First-principles data

Crystal & Symmetry & Theory & Heat of formation [eV atom⁻¹] \\
\hline
Ca$_2$Mo$_3$O$_8$ & P6$_3$mc & r²SCAN & -2.51 \\